## cubic ClF3GeSn (space group P213)
r2SCAN+rVV10 results
ΔEf: -2.03 eV/atom

## cubic Ir17Ru10 (space group F-43m)
r2SCAN results
ΔEf: -0.01 eV/atom

## W2Os5SiB2 (space group P4/mbm)
r2SCAN results
ΔEf: -0.24 eV/atom

## AlF3 (space group Pmmn)
r2SCAN results
ΔEf: -3.84 eV/atom
expt.: AlF3 (R-3c): formation enthalpy = -360.8 kcal/mol (298 K)

## CaGeN2 (space group Pca21)
HSE06 results
ΔEf: -0.67 eV/atom

## Mg2Sc2Hf2O9 (space group P-3c1)
HSE06 results
ΔEf: -3.38 eV/atom

## cubic O8PbTh3 (space group I-43m)
r2SCAN results
ΔEf: -3.31 eV/atom

## monoclinic Ge4K8O17Zn4 (space group P21)
r2SCAN results
ΔEf: -1.79 eV/atom

## orthorhombic Cu5Y3 (space group Cmcm)
LDA results
ΔEf: -0.23 eV/atom

## Mn3Co2Te (space group Cmcm)
r2SCAN results
ΔEf: -0.17 eV/atom

## monoclinic Cd2Mg2SeTe3 (space group C2)
r2SCAN+rVV10 results
ΔEf: -0.84 eV/atom

## Na3TaTe4 (space group Pmn21)
r2SCAN+rVV10 results
ΔEf: -0.75 eV/atom

## ZrIr2Zn (space group P4/mmm)
r2SCAN results
ΔEf: -0.73 eV/atom

## trigonal C24CuNb48 (space group P-31m), spin-paired calculation
r2SCAN results
ΔEf: -0.53 eV/atom

## orthorhombic B2GaV2 (space group Cmmm)
PBEsol results
ΔEf: -0.57 eV/atom

## triclinic B2BaFHO8Si2 (space group P1)
r2SCAN results
ΔEf: -2.72 eV/atom

## orthorhombic Mo3O16SbSn3V (space group Cmm2)
r2SCAN results
ΔEf: -1.96 eV/atom

## monoclinic ruthenium(VIII) oxide (space group C2/c)
optB86b-vdW results
ΔEf: -0.76 eV/atom
expt.: formation enthalpy = -240 kJ/mol, or -0.497 eV/atom (monoclinic, 298 K)

## rhombohedral Al6Be2O18RbScV2 (space group R-3m)
r2SCAN results
ΔEf: -3.07 eV/atom

## trigonal Co3Cu8Ni (space group P-3m1)
r2SCAN results
ΔEf: 0.08 eV/atom

## rhombohedral InScSe2 (space group R-3m)
r2SCAN+rVV10 results
ΔEf: -1.20 eV/atom

## tetragonal perovskite barium titanium oxide
HSE06 results
ΔEf: -3.23 eV/atom
expt.: formation enthalpy = -1659.8 kJ/mol (298 K)

## triclinic GaLiN2Sr (space group P-1)
r2SCAN results
ΔEf: -0.73 eV/atom

## monoclinic C6MgTa3Zr2 (space group C2/m)
r2SCAN results
ΔEf: -0.64 eV/atom

## trigonal Cu2Se4SiSr (space group P3121)
r2SCAN+rVV10 results
ΔEf: -0.87 eV/atom

## AgCu9Be5Si5Te20 (space group I-4)
r2SCAN+rVV10 results
ΔEf: -0.19 eV/atom

## AlMo3Si2(NH)2(OH)N6 (space group Cm)
r2SCAN+D4 results
ΔEf: -1.05 eV/atom

## tetragonal N7Sc4Ta2 (space group I4/mmm)
r2SCAN+rVV10 results
ΔEf: -1.81 eV/atom

## SbTe2 (space group R-3m)
r2SCAN+D4 results
ΔEf: -0.05 eV/atom

## TlIn3(BO3)4 (space group R-3c)
r2SCAN+rVV10 results
ΔEf: -2.19 eV/atom

## Y6Zr3N8F2 (space group R-3m)
LDA results
ΔEf: -2.40 eV/atom

## Sr16Cr7W8SbO48 (space group P1)
r2SCAN+U results
ΔEf: -2.73 eV/atom